DFT results

A selenium substitutional on indium (site 1 of 2) in InSb-IV (Cmcm, No. 63) (1 in every 12 substituted) was studied in DFT-PBEsol, where its substitution energy equals 0.11 eV.

Within hybrid DFT (HSE06), a TiRuSi(100) slab (Pnma, No. 62) (t_film = 9.0 Å) is found to have a computed VBM–CBM gap of 0.00 eV.

Within DFT (r2SCAN), MgZn7S8 (P3m1) is found to have a computed widest gap in the density of states around EF of 2.893 eV and a computed HOMO-LUMO gap of 2.893 eV.

Within DFT-PBEsol, an iron substitutional on zinc in stannite-type Cu2ZnGeSe4 (1 in every 4 substituted) (remark: doubtful: it includes the strain energy of another functional's geometry) is found to have a substitution energy of 1.14 eV.

Within HSE12, an Al2AsSb(11-20) slab (P3m1, No. 156) (t_film = 10.4 Å) (remark: doubtful: it includes the strain energy of another functional's geometry) is found to have an E_surf of 0.57 J/m2.

Within vdW-DF2, a Zr2Pt2Ga(010) slab (C2/c, No. 15) (t_film = 5.6 Å) is found to have a density of states N(E) averaged over approximately EF ± 0.2 eV of 0.933 states/eV per atom.

A film with its surfaces parallel to the (110) planes of Ni2CuSb (thickness of about 10 Å, with substitution of the outermost Cu by Zn) was studied in DFT (r2SCAN), where its workfunction equals 4.56 eV.

Within DFT-PBEsol, a silver substitutional on palladium (4-fold site) in Sc2IrPd3Si4 (C222, No. 21) (1 in every 9 substituted) is found to have a substitution energy of 1.85 eV.

A tellurium substitutional on chlorine in LiAgCl2 (P-4m2, No. 115) (1 in every 16 substituted) was studied in hybrid DFT (HSE06), where its length of lattice vector c equals 5.948 Å, its mean dopant–neighbour distance over the 4 closest atoms equals 2.705 Å and its change in cell volume per atom equals 0.933 %.

Within hybrid DFT (HSE06), MgYCu2 (Fm-3m) is found to have a density of states N(E) averaged over approximately EF ± 0.4 eV of 0.595 states/eV per atom.

Hf2PtS6 (C2/m, No. 12) was studied in GLLB-SC, where its reciprocal of the direction-averaged inverse hole effective mass equals 0.627 m₀.

Within DFT (r2SCAN), a RhNi4Cu4(001) slab (I4/mmm, No. 139) (t_film = 3.5 Å) (remark: doubtful: it includes the strain energy of another functional's geometry) is found to have an E_surf of 2.03 J/m2.

K3InBr4 (I4/mmm, No. 139) was studied in hybrid DFT (HSE06), where its cell length a equals 6.667 Å and its length of lattice vector c equals 13.37 Å.

CrPt7 (Fm-3m, No. 225) was studied in MACE-MPA-0 (machine-learned potential), where its ΔEf equals -0.12 eV per atom.

Within DFT-PBEsol, the (11-20) surface of Ta2WMoP4 (P-6m2) (8.1 Å film) is found to have an E_surf of 2.73 J/m2.

Within hybrid DFT (HSE06), LaAg2Al2 (Fmmm, No. 69) is found to have a volume per atom of 21.7 Å³/atom.